| crystal | system | theory | remark | (+2/+1) charge transition level above the Si VBM [eV] | (+2/0) charge transition level above the Si VBM [eV] | (+1/0) charge transition level above the Si VBM [eV] |
|---|---|---|---|---|---|---|
| an O vacancy near the interface of SiO2 on Si(111) | 4.5 Å into the amorphous SiO2 from interface 1, at a site bonded to 2 Si | HISS | one site in one model; one charge is only metastable; the same calculation in HSE06 missed its lab check | -0.45 | -1.04 | -1.63 |